When Cs2UO2Br4 (dicesium uranyl tetrabromide) in P2_1/c, No. 14 is calculated with r2SCAN+rVV10, the E_form is -2.29 eV per atom.
When Rb3CeEr2S6 in C2/m is calculated with r2SCAN+rVV10 (remark: 4f levels left out), the computed smallest direct band-gap energy Eg,dir is 0.79 eV.
When Rb2TeI4 in I4/mmm, No. 139 is calculated with r2SCAN+rVV10, the electron effective mass m* is 0.51 mₑ.
When PbCrAsO6 in P312, No. 149 is calculated with r2SCAN+U, the conduction-band density-of-states effective mass is 9.9 mₑ, the effective density of states at the conduction band edge at room temperature is 7.9e+20 per cm³, the CB1–CB2 separation within the CBM spin channel is 0.00 eV, the valence-band hole effective mass is 0.71 mₑ, the hole DOS mass mdh is 0.73 mₑ and the effective density of states in the valence band at room temperature is 1.6e+19 per cm³.